Simulation summary

monoclinic HfO2 (P21/c), Y on Hf's site next to Zr on Hf's site, charge +1, spin 1, about C1 symmetry, nucleus: O with 2 Hf at 2.10 to 2.12 Å, 1 Y at 2.25 Å and 1 O at 2.27 Å, 2.65 Å from the atom with the most spin by r²SCAN on HSE06 geometries -> ¹⁷O nuclear quadrupole coupling e²Qq/h -8.24 MHz, spin density integrated over the atom's Voronoi cell 0.459 electrons